First-principles data

- the Σ9 (110) twist grain boundary in fcc Rh: DFT (r2SCAN) (remark: not checked against measurements; the cut leaves faces that lie above the crystal's plain ones) interfacial work of separation 3.89 J m-2
- junction of two bcc Mo(110) electrodes separated by O at 35.6 atoms per nm², listed from the bottom up, close-packed rows parallel: DFT (PBEsol) (remark: the same calculation in r2SCAN missed its lab check; an idealized interface; the parted faces rebuild; a lower structure may exist) smallest work of separation among the possible fracture planes 0.66 J m-2
- hcp-Ru symmetric tilt GB, GB plane (10-15), tilt axis [1-210]: RPBE (remark: not checked against measurements) interfacial work of separation 3.80 J m-2
- Σ81 (778)[1-10] symmetric tilt grain boundary in bcc W: DFT (r2SCAN) (remark: not checked against measurements) interfacial work of separation 5.20 J m-2